First-principles data

beta-gallium oxide (space group C2/m), point defect Li(Ga), charge 0, spin 1, on the Ga site with 4 O at a mean 1.84 Å, about C1 symmetry, nucleus: Ga with 6 O at 1.93 to 2.06 Å, 2.02 Å from the atom with the most spin, mean of 2 alike / HSE06 (remark: the isotropic part lacks core polarization) / principal value of A(⁶⁹Ga) closest to zero: -32.0 MHz / middle principal value of A(⁶⁹Ga) by magnitude: -32.2 MHz / gallium-69 hyperfine parameter along the principal axis of strongest coupling: -33.3 MHz